Computed values

| Formula | Space group | Method | Sb s character of the valence band edge [%] |
|---|---|---|---|
| FrSb3F10 | C2/m, #12 | r²SCAN+rVV10 | 42 |